First-principles data

## ZnAuScCa in No. 99
r²SCAN results
interband ε2 at 3 eV: 8.8
interband ε2 at 5 eV: 4.0

## Cu3Na2RbAs2 in No. 166
r2SCAN shifted to the HSE06 gap results
RI (long-wavelength limit): 3.04
optical permittivity ε_opt: 9.24
n(589 nm): 4.30
long-wavelength birefringence: 0.380
birefringence at a wavelength of 589 nm: 1.526
lowest photon energy with direct absorption coefficient α_dir ≥ 1 μm⁻¹: 1.22 eV

## Na4Al3TaP6O24 in No. 1
r²SCAN results
formation energy from the elements: -2.72 eV per atom

## Mn2GeSe4 in No. 82
r2SCAN+rVV10 results
effective hole mass parallel to the ab plane: 0.74 m_e
mh* along c: 3.0 m_e

## Pd4Sr7O15 in No. 7
r²SCAN results
44 component of the elastic stiffness tensor in Voigt notation: 42.3 GPa
55 component of the elastic stiffness tensor in Voigt notation: 51.9 GPa
66 component of the elastic stiffness tensor in Voigt notation: 53.5 GPa
15 component of the elastic stiffness tensor in Voigt notation: -13.4 GPa
25 component of the elastic stiffness tensor in Voigt notation: 2.9 GPa
35 component of the elastic stiffness tensor in Voigt notation: -21.8 GPa

## C5H13NO in No. 19
r2SCAN+rVV10 results
number of electrons in occupied 2p states per N atom: 4.1
barycentre of the filled part of the N 2p band referenced to the valence band edge Ev: -3.80 eV

## Fr3Sb2Br9 in P-3m1
r2SCAN+rVV10 results
average QTAIM charge of Fr: 0.87 e
average QTAIM charge of Sb: 1.40 e
average QTAIM charge of Br: -0.60 e

## Sn4Ba in No. 139
r²SCAN results
mean interband ε″ (800–2500 nm): 23

## Cs5I4Cl in Immm
r2SCAN+rVV10 shifted to the HSE06 gap results
a-axis refractive index at 589 nm: 1.71
nb(589 nm): 1.71
index of refraction for c-polarized light (589 nm): 1.72

## Sn5Se4 in P21/c
r2SCAN+rVV10 results
Pugh ratio (K/G): 2.57
P-wave velocity VP: 2.68 km s⁻¹
shear sound velocity: 1.36 km s⁻¹
Debye sound velocity vD: 1.52 km s⁻¹
Debye temp.: 148 K
glass limit of κ_lat: 0.32 W m-1 K-1

## Ga3Au4MgSr2 in No. 115
r²SCAN results
DOS at EF: 0.53 per eV per atom

## BeKCl3 in No. 12
r2SCAN+rVV10 results
CBM effective mass: 0.44 m_e

## Fr5AmO6 in C2/m
r2SCAN shifted to the HSE06 gap results
nb(589 nm): 1.75
index of refraction at 3° to the a-axis for a wavelength of 589 nm: 1.88
refractive index at 589 nm nearly normal to the ab plane: 2.05

## Tl2ZrBr2Cl4 in C2/m
r2SCAN+rVV10 results
calculated electronic band gap: 3.27 eV

## NbCa2O3N in No. 36
r²SCAN results
mh* along c: 3.2 m_e
hole mass along the b-axis: 5.8 m_e
a-axis hole effective mass: 17 m_e

## Pt7Hf in No. 139
r²SCAN results
DOS at EF: 0.91 per eV per atom